Calculated properties

the oxygen vacancy with an added fluorine atom near the interface of amorphous SiO<sub>2</sub> deposited on β-Ga<sub>2</sub>O<sub>3</sub>(-201) (β-Ga<sub>2</sub>O<sub>3</sub>, d = 1.0 Å from interface 1) was studied in DFT-r2SCAN (remark: one site in one model; shallow levels aren't counted), where its stable charge across the gap of β-Ga2O3 equals 1 e.